* CaB₆ (space group Pm3̄m, cubic), (110) surface plane, 5.9 Å thick film: DFT-r2SCAN E_surf 3.05 J m⁻²
* Pt₂GeSi (space group Pmma, orthorhombic), (100) surface plane, 9.9 Å thick film: DFT-PBE E_surf 0.54 J m⁻²
* Bi₂Sb₂SeTe₅ (space group Pm, monoclinic), nanosheet, 1-layer-thick film: rev-vdW-DF2 (remark: doubtful) E_vac − E_CBM 4.52 eV
* Ga5PAs2Sb2 (space group R3m), (11-20) surface, 4.1 Å film: DFT-r2SCAN mean distance to the closest neighbouring atom 2.431 angstrom, film thickness measured between the outermost atomic centers 3.014 angstrom, closest atom–atom distance 2.281 angstrom